First-principles data

At the hybrid DFT (HSE06) level, W_Hf–Sc_Hf in monoclinic HfO₂ (charge -1, spin 1, about C1 symmetry, nucleus: W with 7 O at 1.99 to 2.21 Å, part of the defect and with the most spin) (remark: transition-metal guests' couplings missed their lab check; the orbital term is left out, and may be large; the isotropic part lacks core polarization; in a test radical the isotropic part was over 25% off the all-electron value) shows an axial ¹⁸³W hyperfine coupling b (A∥ = a + 2b) of 10.2 MHz.
At the PBEsol on HSE06 geometries level, a Wᵢ center in zinc-blende AsGa in F4̄3m (charge +1, spin 1/2, about C3v symmetry, nucleus: W with 4 Ga at 2.57 to 2.74 Å and 6 As at 2.78 to 2.89 Å, part of the defect and with the most spin) (remark: transition-metal guests' couplings missed their lab check; the orbital term is left out, and may be large; the isotropic part lacks core polarization) shows an axial ¹⁸³W hyperfine coupling b (A∥ = a + 2b) of 16.9 MHz.
At the DD-PBE0 on HSE06 geometries level, W_Hf–Al_Zr in ordered Hf₀.₅Zr₀.₅O₂ in Pc (polar orthorhombic phase, Hf and Zr in alternate (001) planes, charge 0, spin 1/2, about C1 symmetry, nucleus: W with 7 O at 1.91 to 2.25 Å, part of the defect and with the most spin) (remark: transition-metal guests' couplings missed their lab check; the orbital term is left out, and may be large; the isotropic part lacks core polarization) shows an axial ¹⁸³W hyperfine coupling b (A∥ = a + 2b) of -34.7 MHz.